DFT results

With DFT-r2SCAN, we obtain for Ag5Sn2 (P-1) ((010) plane strained biaxially by +1.6%, remaining dimensions unchanged) a mean distance to the nearest neighbour of 2.922 Å, a shortest distance from Ag to its first shell of neighbours of 2.905 Å and a longest distance from Ag to its first shell of neighbours of 3.225 Å.

With DFT-PBEsol, we obtain for TiTaCo4Ni2 (Pmm2) (in the TiTaCo4Pt2 lattice) a mean distance to the nearest neighbour of 2.581 Å and a mean distance from the Ni site to its 12 nearest neighbours of 2.626 Å.

Calculations on TiNiCo2 (P4/mmm) (on the lattice of TiRhCo2) with DFT-r2SCAN (remark: doubtful) yield a mean distance to the nearest neighbour of 2.573 Å and a mean distance from the Ni site to its 12 nearest neighbours of 2.579 Å.

Calculations on In4Al3As4Bi3 (R3m) (in the In4Al3As4Sb3 lattice) with DFT-r2SCAN yield a mean distance to the nearest neighbour of 2.597 Å and a mean distance from the Bi site to its 4 nearest neighbours of 2.760 Å.

With DFT-r2SCAN, we obtain for MnV5Cr2 (I4/mmm) (in the TiV5Cr2 lattice) (remark: doubtful) a mean distance to the nearest neighbour of 2.571 Å and a mean distance from the Mn site to its 8 nearest neighbours of 2.571 Å.

Calculations on ordered Mg0.5Cd0.5Te0.375S0.125Se0.5 (P1) (in the Mg4Pb4Te3SSe4 lattice) with DFT-r2SCAN yield a mean distance to the nearest neighbour of 2.647 Å and a mean distance from the Cd site to its 6 nearest neighbours of 3.066 Å.

Calculations on Ni3Pd3Sn2 (P21/m) (under +4.5% shear between [001] and [010]) with DFT-r2SCAN yield a mean distance to the nearest neighbour of 2.578 Å, a shortest distance from Sn to its first shell of neighbours of 2.528 Å and a longest distance from Sn to its first shell of neighbours of 3.228 Å.

Calculations on PbSiN2 (I-42d) (in the CaSiN2 lattice) with DFT-HSE06 yield a mean distance to the nearest neighbour of 1.904 Å and a mean distance from the Pb site to its 4 nearest neighbours of 2.529 Å.

With DFT-HSE06, we obtain for Zn3HgSe2Te2 (Amm2) (on the lattice of Cd3HgSe2Te2) a mean distance to the nearest neighbour of 2.695 Å and a mean distance from the Zn site to its 4 nearest neighbours of 2.728 Å.

With DFT-PBEsol, we obtain for Nb2Fe3Ni (R-3m) (uud state) a mean distance to the nearest neighbour of 2.489 Å.

With DFT-r2SCAN, we obtain for ordered Mg0.5Zn0.5In (R-3m) (in the AgZnIn2 lattice) a mean distance to the nearest neighbour of 2.860 Å and a mean distance from the Mg site to its 12 nearest neighbours of 3.149 Å.

With DFT-r2SCAN, we obtain for Hf5Zn3 (P4/mmm) ((001) plane strained biaxially by -3%, remaining dimensions unchanged) a mean distance to the nearest neighbour of 2.817 Å, a shortest distance from Zn to its first shell of neighbours of 2.798 Å and a longest distance from Zn to its first shell of neighbours of 3.132 Å.